With r2SCAN+U+rVV10 shifted to the HSE06 gap, we obtain for Cs3Rb3MnCl8 [No. 166] an index of refraction at 589 nm for light polarized perpendicular to the c-axis of 1.57 and a n (E ∥ c, λ = 589 nm) of 1.58.
With r2SCAN+rVV10, we obtain for RbGdSiS4 [No. 62] a Bader volume averaged over Rb sites of 28.1 Å3, a Bader volume averaged over Gd sites of 16.8 Å3, a Bader volume averaged over Si sites of 5.3 Å3 and a Bader volume averaged over S sites of 31.5 Å3.
With r2SCAN+U, we obtain for Ba2MnRuO6 [No. 12] a magnetic moment of 0.10 μB per atom.
With r2SCAN meta-GGA, we obtain for MnNi6In [No. 123] a calculated electronic band gap of 0.00 eV.
Calculations on CaAu2F8 [No. 124] with r2SCAN meta-GGA yield a B/G ratio of 1.21, a longitudinal wave velocity of 2.87 km s⁻¹, a shear wave velocity of 1.80 km s⁻¹, a mean sound velocity v_m of 1.98 km s⁻¹, a Debye characteristic temperature of 234 K and a minimal lattice thermal conductivity (k_min) of 0.56 W/m-K.
Calculations on CrPtB [No. 63] with r2SCAN meta-GGA yield a heat of formation of -0.35 eV atom⁻¹.
With r2SCAN meta-GGA, we obtain for WCoNi2 [Cmcm] a resistivity–mean free path product along the worst axis of 32.8 ×10⁻¹⁶ Ω m².
With r2SCAN meta-GGA, we obtain for Ca4AgGa [No. 15] a spectral width of the indefinite-permittivity range of 0.00 eV and a ⟨ε_2^inter⟩ (800–2500 nm) of 35.
With r2SCAN meta-GGA, we obtain for SrMgSn [No. 186] (remark: metallic, and in good metals electrons carry most of the heat) a B/G ratio of 1.25, a longitudinal wave velocity of 4.17 km s⁻¹, a shear wave velocity of 2.59 km s⁻¹, a mean sound velocity v_m of 2.86 km s⁻¹, a Debye characteristic temperature of 274 K and a minimal lattice thermal conductivity (k_min) of 0.54 W/m-K.
Calculations on Y2MnGa6 [No. 225] with r2SCAN meta-GGA yield a principal EFG component V_zz at the Y site of 0.00 ×10²¹ V/m², a principal EFG component V_zz at the Mn site of 0.00 ×10²¹ V/m², a principal EFG component V_zz at the Ga site of -1.45 ×10²¹ V/m², a quadrupole asymmetry parameter for gallium of 0.00, a magnitude of the Ga quadrupole coupling constant of 5.98 MHz and a max. NQR freq. (Ga) of 2.99 MHz.
Calculations on Ca4Al6PoO12 [No. 217] with r2SCAN meta-GGA yield a minimum Al–O interatomic distance of 1.75 Å, a minimum Ca–O interatomic distance of 2.29 Å and a minimum Ca–Po interatomic distance of 3.20 Å.
With r2SCAN+U, we obtain for Ba2Cu2FeF11 [No. 145] a minimum Cu–F interatomic distance of 1.88 Å, a minimum Fe–F interatomic distance of 1.89 Å and a minimum Ba–F interatomic distance of 2.65 Å.